We ran HSE06 on the point defect Ni_Zr in baddeleyite (ZrO₂) (charge 0, spin 1, about C1 symmetry, nucleus: Ni with 6 O at 1.86 to 2.18 Å, part of the defect and with the most spin) (remark: transition-metal guests' couplings missed their lab check; a lower, rearranged state exists; much of the isotropic part may be the PAW potential's error; the orbital term is left out, and may be large) and found that its smallest-magnitude principal value of the ⁶¹Ni hyperfine tensor is -47.6 MHz, its intermediate-magnitude principal value of the ⁶¹Ni hyperfine tensor is 48.6 MHz, its ⁶¹Ni principal hyperfine coupling constant (largest in magnitude) is 59.3 MHz and its core spin-polarization part of the ⁶¹Ni Fermi contact interaction is 51.5 MHz.